Simulation summary

Bi2Te2Se (R-3m) (-1.5% isotropic strain within the (0001) plane) was studied in PBE+D3(BJ), where its energy difference ΔE with respect to the unstrained lattice equals 3.225 meV/atom and its mean in-plane normal stress in the tension-positive convention equals -1.098 GPa.
LiBiS2 (P4/mmm) (+0.75% biaxial strain in the (001) plane) was studied in CHGNet 0.3.0 (machine-learned potential), where its energy difference ΔE with respect to the unstrained lattice equals 0.725 meV/atom and its mean in-plane normal stress in the tension-positive convention equals 0.651 GPa.
Within GFN1-xTB (tight binding), ordered Ga0.75Al0.25N (P-43m) (+1% isotropic strain within the (110) plane) is found to have an energy difference ΔE with respect to the unstrained lattice of 1.571 meV/atom and a mean in-plane normal stress in the tension-positive convention of 1.928 GPa.
GeSiN2O (Cc) (+1.5% (001) biaxial strain, out-of-plane dimension fixed) was studied in MACE-MPA-0 (machine-learned potential), where its energy difference ΔE with respect to the unstrained lattice equals 4.595 meV/atom and its mean in-plane normal stress in the tension-positive convention equals 3.692 GPa.